Calculated properties

| Formula | Symmetry | Case | Functional | Remark | Result |
|---|---|---|---|---|---|
| ruthenium silicide RuSi | Pm-3m | Ru_Si–V_Si defect complex | r2SCAN + transition-state theory with r2SCAN vibrations | this method missed its lab check on diffusion in compounds; uses lower magnetic states in which it wasn't relaxed | log10(D_defect / cm² s⁻¹) at 300 °C -19.1 |
| single lutetium adatom on the lutetium/silicon-terminated (001) face of CrB-structured LuSi | - | ideal cut | RPBE + transition-state theory with r2SCAN vibrations | the same calculation in r2SCAN missed its lab check on pure metals' adatoms; this ideal face wouldn't be stable in equilibrium | log10 of the defect diffusion coefficient in cm²/s at 300 °C perpendicular to [100] -13.8; log10 of the surface diffusion coefficient for mass transport times layer thickness, δD_s in cm³/s, at 100 °C across [100] for the stoichiometric crystal -47.8; log10 of the surface diffusion coefficient for mass transport times layer thickness, δD_s in cm³/s, at 300 °C across [100] for the stoichiometric crystal -34.3; log10 of the surface diffusion coefficient for mass transport times layer thickness, δD_s in cm³/s, at 400 °C across [100] for the stoichiometric crystal -30.6 |
| ruthenium silicide Ru2Si | Pnma | point defect Ru_i | PBEsol + transition-state theory with r2SCAN vibrations | the same calculation in r2SCAN missed its lab check on diffusion in compounds; its lowest form is Ru on Si's site plus Si interstitial | base-10 logarithm of the b-axis defect diffusivity in cm²/s at 300 °C -12.4 |
| surface vacancy on fcc Cu(210) | - | ideal cut | RPBE + transition-state theory with r2SCAN vibrations | the same calculation in r2SCAN missed its lab check on pure metals' adatoms; this ideal face wouldn't be stable in equilibrium | log10[D_d (cm²/s)] along [001] at T = 300 °C -6.3 |
| Ni5Al3 intermetallic | Cmmm | V_NiV_Al, with the a axis shorter than b | PBEsol + transition-state theory with r2SCAN vibrations | the same calculation in r2SCAN missed its lab check on diffusion in compounds; a lower path may exist | base-10 logarithm of the b-axis defect diffusivity in cm²/s at 300 °C -14.9 |
| zirconium silicide ZrSi2 | Cmcm | V_ZrV_Si | RPBE + transition-state theory with r2SCAN vibrations | the same calculation in r2SCAN missed its lab check on diffusion in compounds; a lower path may exist | base-10 logarithm of the c-axis defect diffusivity in cm²/s at 300 °C -19.5 |
| titanium silicide TiSi | Pnma | point defect Si_i | r2SCAN + transition-state theory with r2SCAN vibrations | this method missed its lab check on diffusion in compounds | base-10 logarithm of the b-axis defect diffusivity in cm²/s at 300 °C -15.4 |
| Al vacancy on Al/Y-terminated D019 Al3Y(0001) | - | ideal cut | RPBE + transition-state theory with r2SCAN vibrations | the same calculation in r2SCAN missed its lab check on pure metals' adatoms; this ideal face wouldn't be stable in equilibrium | log10 D_defect (cm²/s) at 300 °C -8.0; log10 surface mass diffusivity δD [cm³/s], stoichiometric crystal, 100 °C -25.2; log10 surface mass diffusivity δD [cm³/s], stoichiometric crystal, 300 °C -19.6; log10 surface mass diffusivity δD [cm³/s], stoichiometric crystal, 400 °C -18.1 |
| the Cu adatom on Al/Cu-terminated D513 Cu2Al3(11-20) | - | ideal cut | RPBE + transition-state theory with r2SCAN vibrations | the same calculation in r2SCAN missed its lab check on pure metals' adatoms; this ideal face wouldn't be stable in equilibrium; the path runs obliquely to this direction | log10[D_d (cm²/s)] along [001] at T = 300 °C -13.8 |
| Al adatom on Al-terminated D513 Ni2Al3(10-10) | - | ideal cut, lowest-energy termination | r2SCAN + transition-state theory with r2SCAN vibrations | this method missed its lab check on pure metals' adatoms | log10[D_d (cm²/s)] along [010] at T = 300 °C -7.8; log10 of the surface-layer thickness–diffusivity product for mass transport (δD, cm^3 s^-1), 100 °C, along [010], at exact stoichiometry -20.9; log10 of the surface-layer thickness–diffusivity product for mass transport (δD, cm^3 s^-1), 300 °C, along [010], at exact stoichiometry -16.9; log10 of the surface-layer thickness–diffusivity product for mass transport (δD, cm^3 s^-1), 400 °C, along [010], at exact stoichiometry -15.8 |
| tungsten silicide W5Si3 | I4/mcm | point defect Va_Si | PBEsol + transition-state theory with r2SCAN vibrations | the same calculation in r2SCAN missed its lab check on diffusion in compounds | base-10 logarithm of the c-axis defect diffusivity in cm²/s at 300 °C -12.2 |
| calcium silicide CaSi | Cmcm | point defect Ca_i | PBEsol + transition-state theory with r2SCAN vibrations | the same calculation in r2SCAN missed its lab check on diffusion in compounds; a lower path may exist | base-10 logarithm of the b-axis defect diffusivity in cm²/s at 300 °C -13.5 |